Simulation summary

ωB97M-V/SMD//B3LYP-D4 gives the first intermediate of F⁻ attack on the Si-N bond of the silicon nitride cluster model Si(NH$_{2}$)$_{2}$(OH)-NHSiH$_{3}$ in aqueous solution (1 further explicit water, etchant at 1 mol/L, associative path; at this point: adduct) a Wiberg bond index of the Si–N bond to the leaving group of 0.72, a charge of the central Si in Knizia's intrinsic atomic orbital scheme of 1.78 e, an IAO charge q(N) of the leaving atom of -1.18 e and a Si-F Wiberg bond order (new bond) of 0.41. ωB97M-V/SMD//B3LYP-D4 gives the first intermediate in the aqueous cleavage of the Si-N bond of Si(OSiH3)3-NHSiH3 (a cluster model of silicon oxynitride) by H2F3⁻ (3 further explicit waters, etchant at 1 mol/L, associative path; at this point: adduct) a Wiberg bond index of the Si–N bond to the leaving group of 0.71, a charge of the central Si in Knizia's intrinsic atomic orbital scheme of 1.84 e, an IAO charge q(N) of the leaving atom of -1.16 e and a Si-F Wiberg bond order (new bond) of 0.42. ωB97M-V/SMD//B3LYP-D4 predicts that the second intermediate in the aqueous cleavage of the Si-N bond of Si(NH2)2(OH)-NHSiH3 (a cluster model of silicon nitride) by HF2⁻ (no further explicit waters, etchant at 1 mol/L, associative path; at this point: adduct) has a Wiberg bond index of the Si–N bond to the leaving group of 0.33, a charge of the central Si in Knizia's intrinsic atomic orbital scheme of 1.80 e, an IAO charge q(N) of the leaving atom of -0.97 e and a Si-F Wiberg bond order (new bond) of 0.49. ωB97M-V/SMD//B3LYP-D4 predicts that transition state no. 3 for nucleophilic F⁻ cleavage of the Si-N bond in the silicon nitride cluster model Si(NH$_{2}$)$_{2}$(OH)-NH$_{2}$, in water (3 further explicit waters, etchant at 1 mol/L, associative path; at this point: H transfer) has a Wiberg bond index of the Si–N bond to the leaving group of 0.72, a charge of the central Si in Knizia's intrinsic atomic orbital scheme of 1.80 e and an IAO charge q(N) of the leaving atom of -1.02 e. ωB97M-V/SMD//B3LYP-D4 gives the first transition state in the aqueous cleavage of the Si-N bond of SiCl(OH)2-NHSiH3 (a cluster model of nitride with leftover Cl) by H3PO4 with H3O⁺ (3 further explicit waters, etchant at 1 mol/L, its parts already together, associative path; at this point: Si-O forms) a Wiberg bond index of the Si–N bond to the leaving group of 0.56, a charge of the central Si in Knizia's intrinsic atomic orbital scheme of 1.73 e, an IAO charge q(N) of the leaving atom of -0.95 e and a bond order (Wiberg) of the nascent Si–O bond of 0.18. ωB97M-V/SMD//B3LYP-D4 predicts that transition state 2 of the Si(NH$_{2}$)(OH)$_{2}$-N(SiH$_{3}$)$_{2}$ + H$_{2}$PO$_{4}$⁻ reaction in water (Si-N cleavage, silicon nitride cluster model) (3 further explicit waters, etchant at 1 mol/L, associative path; at this point: H transfer) has a Wiberg bond index of the Si–N bond to the leaving group of 0.50, a charge of the central Si in Knizia's intrinsic atomic orbital scheme of 1.82 e and an IAO charge q(N) of the leaving atom of -1.22 e. ωB97M-V/SMD//B3LYP-D4 predicts that the intermediate in the aqueous cleavage of the Si-N bond of Si(SiH3)3-NHSiH3 (a cluster model of silicon-rich nitride) by acid hydrolysis with H3O⁺ (3 further explicit waters, etchant at 1 mol/L, associative path; at this point: adduct) has a Wiberg bond index of the Si–N bond to the leaving group of 0.41, a charge of the central Si in Knizia's intrinsic atomic orbital scheme of 0.35 e, an IAO charge q(N) of the leaving atom of -0.94 e and a Si-O Wiberg bond order (new bond) of 0.33. ωB97M-V/SMD//B3LYP-D4 gives the first intermediate in the aqueous cleavage of the Si-N bond of SiF3-NHSi(CH3)3 (a cluster model of SiCN) by water (3 further explicit waters, in pure water, associative path; at this point: adduct) a Wiberg bond index of the Si–N bond to the leaving group of 0.79, a charge of the central Si in Knizia's intrinsic atomic orbital scheme of 1.97 e, an IAO charge q(N) of the leaving atom of -1.17 e and a Si-O Wiberg bond order (new bond) of 0.41. ωB97M-V/SMD//B3LYP-D4 predicts that the second transition state in the aqueous cleavage of the Si-N bond of SiCl(OH)2-NHSiH3 (a cluster model of nitride with leftover Cl) by HF2⁻ with NH4⁺ (3 further explicit waters, etchant at 1 mol/L, its parts already together, associative path; at this point: 2 H transfers) has a Wiberg bond index of the Si–N bond to the leaving group of 0.62, a charge of the central Si in Knizia's intrinsic atomic orbital scheme of 1.78 e and an IAO charge q(N) of the leaving atom of -1.07 e. ωB97M-V/SMD//B3LYP-D4 predicts that the first intermediate of Si-N bond cleavage by OH⁻ in the silicon nitride cluster model SiF$_{3}$-NHSiF$_{3}$ in aqueous solution (3 further explicit waters, etchant at 1 mol/L, associative path; at this point: adduct) has a Wiberg bond index of the Si–N bond to the leaving group of 0.68, a charge of the central Si in Knizia's intrinsic atomic orbital scheme of 1.97 e, an IAO charge q(N) of the leaving atom of -1.22 e and a Si-O Wiberg bond order (new bond) of 0.71. ωB97M-V/SMD//B3LYP-D4 predicts that the first transition state in the aqueous cleavage of the Si-N bond of Si(NH2)3-NH2 (a cluster model of silicon nitride) by H3PO4 (no further explicit waters, etchant at 1 mol/L, associative path; at this point: Si-O forms and H transfer) has a Wiberg bond index of the Si–N bond to the leaving group of 0.52, a charge of the central Si in Knizia's intrinsic atomic orbital scheme of 1.76 e, an IAO charge q(N) of the leaving atom of -0.77 e and a bond order (Wiberg) of the nascent Si–O bond of 0.12. ωB97M-V/SMD//B3LYP-D4 predicts that transition state 2 of the Si(NH$_{2}$)$_{2}$(OH)-NHSiH$_{3}$ + HF$_{2}$⁻ reaction in water (Si-N cleavage, silicon nitride cluster model) (4 further explicit waters, etchant at 1 mol/L, associative path; at this point: H transfer) has a Wiberg bond index of the Si–N bond to the leaving group of 0.58, a charge of the central Si in Knizia's intrinsic atomic orbital scheme of 1.82 e and an IAO charge q(N) of the leaving atom of -1.04 e. ωB97M-V/SMD//B3LYP-D4 predicts that the third transition state (TS3) in the aqueous hydrolysis of the Si-N bond of the SiF$_{3}$-NHSiH$_{3}$ cluster model of silicon nitride (4 further explicit waters, in pure water, associative path; at this point: H transfer) has a Wiberg bond index of the Si–N bond to the leaving group of 0.61, a charge of the central Si in Knizia's intrinsic atomic orbital scheme of 1.98 e and an IAO charge q(N) of the leaving atom of -1.08 e. ωB97M-V/SMD//B3LYP-D4 gives the fourth transition state in the aqueous cleavage of the Si-N bond of Si(OH)3-NHSiH3 (a cluster model of silicon nitride) by F⁻ (4 further explicit waters, etchant at 1 mol/L, associative path; at this point: Si-N breaks) a Wiberg bond index of the Si–N bond to the leaving group of 0.21, a charge of the central Si in Knizia's intrinsic atomic orbital scheme of 1.89 e and an IAO charge q(N) of the leaving atom of -0.97 e. ωB97M-V/SMD//B3LYP-D4 gives the third intermediate in the aqueous cleavage of the Si-N bond of Si(NHSiH3)(NH2)2-NH2 (a cluster model of silicon nitride) by H3PO4 (3 further explicit waters, etchant at 1 mol/L, associative path; at this point: adduct) a Wiberg bond index of the Si–N bond to the leaving group of 0.73, an IAO charge q(N) of the leaving atom of -0.99 e and a Si-O Wiberg bond order (new bond) of 0.71. ωB97M-V/SMD//B3LYP-D4 gives the third intermediate in the aqueous cleavage of the Si-N bond of SiF2-NH in the ring SiF2NH(SiH2NH) (a cluster model of silicon nitride) by F⁻ (3 further explicit waters, etchant at 1 mol/L, associative path; at this point: adduct) a Wiberg bond index of the Si–N bond to the leaving group of 0.43, a charge of the central Si in Knizia's intrinsic atomic orbital scheme of 1.96 e and an IAO charge q(N) of the leaving atom of -0.99 e.